Simulation summary

•N≡Ga2Al dangling bond with an added F, near the interface of Si3N4 on polar-face Al0.25Ga0.75N, distance from interface 2 1.1 Å, within Al0.25Ga0.75N, (000-1) N-face in contact with Si3N4 / HISS (remark: one site in one model; a metastable level in HSE06; a lower structure may be missing; involves a charge at which the stack's own anions bond to each other; the carrier is trapped on other atoms nearby; the same calculation in HSE06 missed its lab check) / transition level above valence band of Al0.25Ga0.75N (+4/+2) 1.12 eV / transition level above valence band of Al0.25Ga0.75N (+2/+1) 2.20 eV / transition level above valence band of Al0.25Ga0.75N (+2/0) 1.93 eV